Computed values

crystal & symmetry & system & theory & result \\
\hline
tetragonal Ni4ZrHfB4 & P4/mmm, no. 123 & NM calculation & r2SCAN & mass per unit volume 8.92 g cm⁻³; cohesive energy 6.21 eV atom⁻¹; Fermi-level density of states 0.514 per eV per atom \\
orthorhombic FeLa3O6 & Cmc2_1, no. 36 & - & r2SCAN & mass per unit volume 5.96 g cm⁻³; formation energy with respect to competing phases 1 meV per atom; cohesive energy 6.59 eV atom⁻¹ \\
rhombohedral InZnPS & R3m, no. 160 & - & r2SCAN & mass per unit volume 4.40 g cm⁻³; formation energy with respect to competing phases 67 meV per atom; cohesive energy 3.17 eV atom⁻¹ \\
orthorhombic CoPr2C & Immm, no. 71 & - & r2SCAN & mass per unit volume 6.21 g cm⁻³; formation energy with respect to competing phases -20 meV per atom; Fermi-level density of states 0.59 per eV per atom \\